Simulation summary

With r²SCAN, we obtain for Ba2Au4GaSn3 (P-4m2) an electric field gradient (EFG) V_zz at barium nuclei of 2.21 ×10²¹ V/m², an EFG asymmetry (Ba) of 0.34, a magnitude of the Ba quadrupole coupling constant of 12.6 MHz, a highest ν_NQR(Ba) of 6.42 MHz, an electric field gradient (EFG) V_zz at gallium nuclei of -3.34 ×10²¹ V/m² and an EFG asymmetry (Ga) of 0.00.